{"compound": "S on the Al site at the metastable symmetric Σ5 [001] tilt boundary with (310) boundary plane in θ-CuAl2", "system": "A = 0.91 nm² per solute", "method": "GGA-PBEsol", "remark": "not checked against measurements; the solute relaxes over 1 Å off that site", "solute binding energy at the most stable site relative to a substitutional site in bulk CuAl2, negative if bound [eV]": -1.51}